First-principles data

r²SCAN+rVV10//rev-vdW-DF2 predicts that the elementary step SiClN(CH₃)₂* → N(CH₃)₂* + SiCl* on Si-terminated IrSi(011) (b < a < c setting) (remark: not checked against measurements) has a reaction energy (each species adsorbed separately) of 0.78 eV. r²SCAN+rVV10//rev-vdW-DF2 gives the reaction CH2C(O)CHC(CH)O* → CH2C(O)CHC(C)O* + H* on Mo(111) (remark: not checked against measurements) a reaction energy (each species adsorbed separately) of -0.91 eV. r²SCAN+rVV10 predicts that the reaction Si-C + HBr → Si-Br + H-C of one molecule with one Si-C bond in hydrogenated amorphous silicon carbonitride (SiCN:H) with 39% H (modelled as Si36N22C28H54) (at one 1.91 Å bond picked as typical, with the attacked Si bonded to 1 N and 3 C, and the leaving C to 4 Si at angles of 99°, 102° and 108° to the bond) (remark: this method missed its lab check on reaction energies; the glass is a bond-switching model; the molecule splits at another bond first) has a reaction energy (from the free gas and the empty glass, negative if favourable) of 0.39 eV. optB88-vdW//rev-vdW-DF2 gives AlHCl₂* → AlCl₂* + H* on Rh(111) (remark: this method puts whole depositions too far uphill) a reaction energy (each species adsorbed separately) of -0.02 eV. RPBE//r²SCAN+rVV10 predicts that the reaction Si(nBu)(OH)3 → Si(nBu)(OH)2* + OH* (Si(nBu)(OH)3 = butyltrihydroxysilane) on bare TiN(100) (1.16 nm² cell) (remark: not checked against measurements) has a reaction energy (from the separated reactants to the adsorbed products) of 0.63 eV. RPBE//rev-vdW-DF2 predicts that the reaction CH2CHCH(CH2)O* → CH2CHCHCH2* + O* on Ir(111) (remark: not checked against measurements) has a reaction energy (each species adsorbed separately) of -0.38 eV. rev-vdW-DF2 gives WO(OH)* + H* → WO* + H₂O* on W(110) (remark: this method puts whole depositions too far uphill) a reaction energy (each species adsorbed separately) of 2.08 eV. r²SCAN+rVV10//rev-vdW-DF2 gives Al(C₂H₅)₃I* → Al(C₂H₅)₃* + I* on Al/Sc-terminated Al₃Sc(111) (remark: this method puts whole depositions too far uphill) a reaction energy (each species adsorbed separately) of -0.46 eV. RPBE//rev-vdW-DF2 gives H atom transfer from adsorbed CHC to the Al-terminated RuAl(100) surface, leaving C2* (remark: not checked against measurements) a reaction energy (each species adsorbed separately) of 0.33 eV. r²SCAN+rVV10 predicts that the reaction Mo(CO)6 → Mo(CO)5* + CO on amorphous MoO3 with 4.1 OH per nm² (a model of molybdenum's native oxide) (1.46 nm² cell) (remark: not checked against measurements; one patch of a glass that a learned potential made) has a reaction energy (from the separated reactants to the separated products) of 0.32 eV. ωB97M-V//r²SCAN+rVV10 gives the reaction OH* + benzotriazole → C6H4N3* + H2O on a-HfO₂ (6.7 OH/nm²) (1.19 nm² cell) (remark: not checked against measurements; one patch of a glass that a learned potential made; other bonds change too) a reaction energy (from the separated reactants to the adsorbed products) of -1.13 eV, a reaction energy (from the separated reactants to the separated products) of 0.67 eV and a desorption energy of the gaseous product of 1.81 eV. optB88-vdW//rev-vdW-DF2 predicts that the cleavage of adsorbed SiClF₃ into adsorbed SiClF₂ and one F adatom on the Si-terminated (021) face of TiSi₂ in the C49 structure (lattice constants ordered a < c < b) (remark: not checked against measurements) has a reaction energy (each species adsorbed separately) of -0.46 eV. r²SCAN+rVV10 predicts that the reaction Si-CH3 + H2O → Si-OH + CH4 of one molecule with one Si-CH3 bond in organosilicate glass (SiCOH) with one methyl group to each Si (modelled as Si22C22O33H66) (at one 1.84 Å bond picked as typical, with the attacked Si bonded to 3 O and 1 C, and the leaving C to 3 H and 1 Si at angles of 111°, 111° and 111° to the bond) (remark: this method missed its lab check on reaction energies; the glass is a bond-switching model) has a reaction energy (from the free gas and the empty glass, with the by-product removed to the gas, negative if favourable) of -1.21 eV. rev-vdW-DF2//r²SCAN+rVV10 predicts that the reaction Mo(PhEt)2 → C16H19Mo* + H* (by C-H scission; Mo(PhEt)2 = bis(ethylbenzene)molybdenum) on bare Pt(111) (1.07 nm² cell) (remark: not checked against measurements; a structure isn't fully relaxed; its electronic state is in doubt) has a reaction energy (from the separated reactants to the adsorbed products, with the surface annealed) of -2.86 eV. r²SCAN on r²SCAN+rVV10 geometries gives the reaction In-O + H2O → In-OH + H-O of one molecule with one In-O bond in a-InGaZnO₄ (mean over 3 typical bonds) (remark: the same calculation in r2SCAN+rVV10 missed its lab check on reaction energies; a learned potential made the glass; the search is unsure in glasses with a metal; at some sites the attacked bond doesn't fully break; at some sites the search may have missed a lower form) a reaction energy (from the free gas and the empty glass, negative if favourable) of 0.99 eV. optB88-vdW//r²SCAN+rVV10 predicts that the reaction [C6H6N]* + TiCl4 → Cl* + [C6H6N]TiCl3 at a full inhibitor layer of aniline (bound by aniline + OH* → C6H6N* + H2O; 2.7 per nm²), less one molecule per cell, on amorphous TiO2 with 4.1 OH per nm² (1.46 nm² cell) (remark: not checked against measurements; in the adsorbed product the ligand only bridges to the surface; one patch of a glass that a learned potential made) has a reaction energy (from the separated reactants to the adsorbed products) of -1.11 eV. optB88-vdW//rev-vdW-DF2 predicts that the reaction BN* → B* + N* on Si-terminated tetragonal WSi2(112) (remark: not checked against measurements; the surface itself rearranges; an adsorbed atom has sunk below the surface) has a reaction energy (each species adsorbed separately) of -0.02 eV. RPBE//rev-vdW-DF2 predicts that CH₃NC(CH₂)NCH₃* + O* → CH₃NC(CH₂)NCH₂* + OH* on Ru(101̄1) (remark: not checked against measurements) has a reaction energy (each species adsorbed separately) of 0.48 eV. optB88-vdW//rev-vdW-DF2 predicts that the reaction TaH2Cp2* → TaH2(Cp)* + (Cp)* on Si-terminated TaSi2(10-12) (remark: this method puts whole depositions too far uphill; the surface itself rearranges) has a reaction energy (each species adsorbed separately) of -0.68 eV. rev-vdW-DF2 gives the reaction CHNH₂(a) → CNH₂(a) + H(a) on δ-Ni₂Si(100), Ni termination, b < a < c axis convention (remark: not checked against measurements) a reaction energy (each species adsorbed separately) of 0.37 eV. rev-vdW-DF2//r²SCAN+rVV10 gives the reaction HfCl4 → HfCl3* + Cl* at a full inhibitor layer of acetic acid (bound by AcOH + OH* → C2H3O2* + H2O; 5.7 per nm²) on wurtzite-structure (B4) CoO(0001) with 5.7 bridging OH per nm², standing in for the native oxide of cobalt (1.40 nm² cell) (remark: not checked against measurements; in the adsorbed product the ligand only bridges to the surface; this method nearly closes the oxide's gap) a reaction energy (from the separated reactants to the adsorbed products) of 0.79 eV. RPBE//rev-vdW-DF2 predicts that the bond scission of adsorbed CHCHCH that gives C₂H₂* and CH* on the Si-terminated (111) surface of NiSi₂ (remark: not checked against measurements) has a reaction energy (each species adsorbed separately) of 1.21 eV. optB88-vdW//r²SCAN+rVV10 predicts that the reaction MeSO3H → CH3O3S* + H* (by C-H scission; MeSO3H = methanesulfonic acid) on clean Cu(111) surface (0.88 nm² cell) (remark: not checked against measurements) has a reaction energy (from the separated reactants to the adsorbed products, with the surface annealed) of 0.05 eV. rev-vdW-DF2 predicts that the reaction SiClI2* → SiClI* + I* on Si-terminated Mo3Si(110) (remark: not checked against measurements) has a reaction energy (each species adsorbed separately) of 0.08 eV.